Crystal & Space group & Method & Result \\
\hline
monoclinic MnP$_{2}$O$_{7}$ & No. 4 & r²SCAN+U & magnetic moment per atom 0.00 μ_B/atom \\
rhombohedral Sc$_{2}$ON & No. 166 & r2SCAN & K$_{0}$ 199 GPa \\
cubic ordered Cr$_{3}$Ga$_{0.5}$Al$_{0.5}$ & No. 200 & HSE06 & computed band gap 0.00 eV \\
orthorhombic CsCdMoF$_{6}$ & No. 74 & r²SCAN+U & atomic volume 18.9 Å³/atom \\